First-principles data

With HSE06@PBE, we obtain for trigonal In2GaP3 (P3m1) (biaxially strained by +1% in the (0001) plane) a calculated band-gap energy of 1.2 eV. With vdW-DF-cx, we obtain for cubic BaTiO3 (Pm-3m) a calculated band-gap energy of 1.8 eV. In experiments on it, the band gap is 3.41 eV (thermal gap from high-temperature equilibrium conductivity (above 600 C), conductivity minimum vs PO2). With HSE06@PBE, we obtain for rhombohedral Al4Br7 (R-3m) a calculated band-gap energy of 3.1 eV. Calculations on monoclinic Pb4Mg4S7Se (Cm) with WC yield a calculated band-gap energy of 1.3 eV.